{"formula": "MgHg4Se4Te", "sg": "No. 119", "case": "(001) in-plane biaxial strain of +3.6%", "xc": "HSE06", "calculated band gap [eV]": 0.3}
{"formula": "ZnTlAlSe2STe", "sg": "No. 1", "xc": "HSE06", "calculated band gap [eV]": 1.6}
{"formula": "AgZn2AlS4", "sg": "No. 121", "xc": "GW (G₀W₀@r2SCAN)", "calculated band gap [eV]": 3.3}
{"formula": "Ag2HgSiOTe3", "sg": "No. 8", "xc": "HSE06", "mean radius of the first coordination shell around the oxygen site [Å]": 1.576}
{"formula": "Pb4SnS3Se2", "sg": "Imm2", "case": "-3% biaxial strain in the (100) plane", "xc": "r2SCAN", "min. optical phonon freq. at Γ (imag. as negative) [cm^-1]": -103.3}
{"formula": "Mg3CuGa3Ge2", "sg": "No. 189", "xc": "PBEsol", "electronic DOS in a window of about ±0.2 eV centered on the Fermi energy [states/eV per atom]": 0.299}
{"formula": "Zn6SSe5", "sg": "P3m1", "xc": "mBEEF", "remark": "doubtful: it includes the strain energy of another functional's geometry", "formation energy [eV atom⁻¹]": -0.7}
{"formula": "Ga3P2Sb", "sg": "No. 119", "case": "(001) in-plane biaxial strain of +1.6%", "xc": "PBEsol", "min. optical phonon freq. at Γ (imag. as negative) [cm^-1]": 62.63, "κl,avg (300 K) [W/m-K]": 21.50, "300 K lattice thermal conductivity (LTC) transverse to the c axis [W/m-K]": 25.02, "Tr(κL)/3 at room temperature with zero isotopic mass variance [W/m-K]": 22.23}
{"formula": "Mo2SSe2Te", "sg": "No. 156", "xc": "SCAN+rVV10", "atomic volume [Å³ per atom]": 21}
{"formula": "Sr2Pd2Mn2Si3Ge", "sg": "C2", "xc": "optB86b-vdW", "remark": "doubtful: it includes the strain energy of another functional's geometry", "formation energy [eV atom⁻¹]": -0.5}
{"formula": "ordered Si2.5Ge0.5C2", "sg": "No. 8", "xc": "HSE06", "electronic DOS in a window of about ±0.2 eV centered on the Fermi energy [states/eV per atom]": 0.078}
{"formula": "MgScCuZn", "sg": "F-43m", "xc": "HISS", "calculated band gap [eV]": 0.0}
{"formula": "YWO4", "sg": "No. 65", "case": "(001) in-plane biaxial strain of -1%", "xc": "PET-OMAD-S (machine-learned potential)", "remark": "without LO-TO splitting", "highest-frequency Γ mode without LO–TO splitting [cm^-1]": 786}
{"formula": "R-niobium(V) oxide", "case": "uniaxial [001] strain of -3%", "xc": "r2SCAN+D3(BJ)-ATM", "calculated minimum vertical band gap [eV]": 3.155, "lab value": "unstrained Nb2O5 (orthorhombic, Pbam): band gap = 3.5 eV"}
{"formula": "Zn2Co2N", "sg": "No. 123", "xc": "vdW-DF2", "net magnetization [μB/atom]": 0.3}
{"formula": "BaCaMg", "sg": "I4mm", "xc": "PET-OMat-S (machine-learned potential)", "min. optical phonon freq. at Γ (imag. as negative) [cm^-1]": 83.86}
{"formula": "SrPb5Te6", "sg": "C2/m", "xc": "PBEsol", "remark": "without LO-TO splitting", "highest-frequency Γ mode without LO–TO splitting [cm^-1]": 125}
{"formula": "MgAg4P2", "sg": "No. 136", "xc": "HSE06", "calculated band gap [eV]": 0.0}
{"formula": "Hf2InN", "sg": "R3m", "xc": "PBEsol", "electrical resistivity at 300 K [μΩ·cm]": 23}
{"formula": "AuInTe2", "sg": "No. 1", "case": "(001) in-plane biaxial strain of -1.6%", "xc": "r2SCAN", "remark": "without LO-TO splitting", "highest-frequency Γ mode without LO–TO splitting [cm^-1]": 193}
{"formula": "ordered W0.5Mo0.5Co", "sg": "No. 65", "case": "in the unit cell of TaMoCo2", "xc": "r2SCAN", "mean distance to the closest neighbouring atom [Å]": 2.636, "mean distance d_avg of the 12 nearest atoms from the W site [Å]": 2.656}
{"formula": "AgAsS", "sg": "No. 62", "xc": "TM", "calculated band gap [eV]": 0.0}
{"formula": "Ta2AuMg", "sg": "No. 123", "xc": "PBEsol", "formation energy [eV atom⁻¹]": 0.2}
{"formula": "Sr2Ag2PAs", "sg": "P-6m2", "case": "at 2 GPa", "xc": "r2SCAN", "min. optical phonon freq. at Γ (imag. as negative) [cm^-1]": 65.87}